DFT results

r²SCAN+rVV10 run on Y4Au3Zn [P4/mmm] finished: density of states within about 0.4 eV of the Fermi level = 0.596 states/eV per atom
r²SCAN run on Ca3La3Pd4 [C2], Li atom occupying a Pd lattice site (Li_Pd) (site 1 of 3), 1 in 12 finished: substitution energy = 1.92 eV
r²SCAN+rVV10 run on Sn5S6Se4, As substituting for S (site 2 of 3) in a sheet, 1 in 12 finished: computed widest gap near the Fermi level = 0.993 eV, computed gap between filled and empty levels = 0.000 eV
rev-vdW-DF2 run on MnNiSe4 [C2/m] finished: mean distance from Se to its 3 nearest neighbours = 2.429 Å
HSE run on Al5P2Sb3(1 0 0) surface [Imm2], 6.2 Å film finished: computed band gap = 0.62 eV
DFT-LDA run on Mg4Bi3 [I-43d], neutral Mg antisite on the Bi site (Mg_Bi), 28-atom cell, Bi-rich (remark: doubtful: it includes the strain energy of another functional's geometry) finished: formation energy = 1.01 eV
HSE run on Al7P3As4 [R3m], neutral As antisite on the Al site (As_Al) (site 1 of 7), 42-atom cell finished: computed widest gap near the Fermi level = 0.738 eV, computed gap between filled and empty levels = 0.610 eV
HSE run on La2Rh3Zn(10-10) surface [P6_3/mmc], 14.5 Å film finished: density of states within about 0.2 eV of the Fermi level = 0.533 states/eV per atom
GGA-PBEsol run on TaCo2P2 [P-3m1], Cl substituting for P, 1 in 12 finished: substitution energy = 3.24 eV
rVV10 run on IrBiS(1 0 0) surface [Pca2_1], 9.2 Å film finished: work function = 4.74 eV
GGA-PBEsol run on Ta4Mo3(1 0 0) surface [C2/m], 5.1 Å film finished: surface energy = 3.16 J/m²
r²SCAN-L run on Y2Rh3PdIn2 [P3m1] finished: density of states within about 0.4 eV of the Fermi level = 0.611 states/eV per atom
PET-OMat-S (machine-learned potential) run on Ta6VFe [I4/mmm] finished: bulk modulus = 194 GPa
r²SCAN run on Mg3Y3RhPd2 [P-62m] finished: density of states within about 0.2 eV of the Fermi level = 0.686 states/eV per atom
PBEsol0 run on K3AuSe2 [R-3c], neutral native Se interstitial (Se_i), 24-atom cell finished: computed widest gap near the Fermi level = 3.565 eV, computed gap between filled and empty levels = 3.565 eV
r²SCAN+D3(BJ) run on germanium carbide [P2/m] finished: volume = 14.9 Å³ per atom
rigid-ion Morse (force field) run on MgZn3O4(1 0 0) surface [C2/m], 11.0 Å film finished: surface energy = 0.95 J/m²
r²SCAN+D3(BJ) run on SbH4Br [P4/nmm] finished: elastic constant C44 = 12.22 GPa, Poisson's ratio (Hill average) = 0.284
r²SCAN run on Mg3Zn8Sn [P3m1], neutral Sn antisite on the Mg site (Sn_Mg) (next to 3 Mg, 1 Sn and 12 Zn), 36-atom cell finished: density of states within about 0.4 eV of the Fermi level = 0.280 states/eV per atom
r²SCAN run on Ba2OsH6 [Fm-3m], neutral H vacancy, 36-atom cell, from the pure elements finished: formation energy = 1.73 eV
PET-MAD-S 1.6 (machine-learned potential) run on TiRhPdGa [I-4m2], neutral Ga vacancy defect (v_Ga), 32-atom cell, from the pure elements finished: formation energy = 2.23 eV
GGA-PBEsol run on Ti2WCu4Al(0 0 1) surface [P2_1/m], 11.3 Å film finished: density of states within about 0.2 eV of the Fermi level = 0.819 states/eV per atom
MACE-MPA-0 (machine-learned potential) run on Ta2NbCoWMo4 [Cm] finished: shear modulus (Hill average) = 92.01 GPa, Young's modulus (Hill average) = 247.0 GPa, highest zone-centre vibration of the computed cell = 241.2 cm⁻¹, energy of mixing from Ta2NbW2Mo4 and Ta2NbCo2Mo4 in the C2/m structure = 28.20 meV/atom, Poisson's ratio (Hill average) = 0.342, longitudinal speed of sound in a polycrystal = 5.551 km/s
GGA-PBEsol run on Co2Pt5Ni5 [C2/m], Ag atom occupying a Pt lattice site (Ag_Pt) (next to 8 Ni and 4 Pt), 1 in 15 finished: density of states within about 0.4 eV of the Fermi level = 1.285 states/eV per atom, spin polarisation near the Fermi level = -40.04 %, net spin moment of the cell = 24.91 μB, largest spin moment on one atom = 1.895 μB